cubic cobalt disilicide (Fm-3m, #225), randomly distributed Ar_Co substitutional defects, 5.8 per 100 lattice sites, or 17% of the Co sites
functional: PBEsol
remark: the lattice partly rebuilt itself on relaxing; a cell changed shape, which a film might not allow
closest Ar···Ar contact: 2.69 Å
d_min(Ar–Co): 2.47 Å
d_min(Ar–Si): 2.36 Å
closest Co···Co contact: 2.66 Å
d_min(Co–Si): 2.11 Å
closest Si···Si contact: 2.26 Å

CuAl2 (I4/mcm), randomly placed Ar atoms on Al sites, 2.9 per 100 lattice sites, or 4% of the Al sites
functional: PBEsol
remark: many defects may have changed form on relaxing
closest Ar···Ar contact: 2.88 Å
d_min(Ar–Cu): 2.68 Å
d_min(Ar–Al): 2.63 Å
closest Cu···Cu contact: 2.38 Å
d_min(Cu–Al): 2.40 Å
closest Al···Al contact: 2.60 Å